Simulation summary

hybrid DFT (HSE06) predicts that a regular Ge-Ge bond with added H and OH near the interface of GeO2 on Ge(001) (Ge side of interface 1, d = 1.1 Å) (remark: one site in one model; shallow levels aren't counted; a lower structure may be missing) has a stable charge across the gap of Ge of 0.00 e.